Compound	Space group	Case	Theory	Near-Fermi-level density of states (DOS, window half-width ≈ 0.4 eV) [states/eV per atom]
tetragonal HfZr2Ru3 intermetallic	No. 123	niobium substitutional on hafnium (NbHf), 1-in-4 replacement	r²SCAN-L	0.435
Mn5Si3-type Zr5Si3	-	-	LDA	0.493